First-principles data

Ta2Co [I4/mcm, no. 140], substitutional Bi on the Ta site (Bi_Ta), 1 in 16 by DFT-HSE06 -> substitution energy 1.52 eV
MgScNb2N4 [P2/m, no. 10], substitutional C on the N site (C_N) (next to 2 Mg, 3 Nb and 1 Sc), 1 in 16 by DFT-HSE06 (remark: doubtful: the cells may differ in a second way, such as a distortion that only some of them made, so their differences needn't come from the stated change) -> density of states within about 0.4 eV of the Fermi level 0.100 states/eV per atom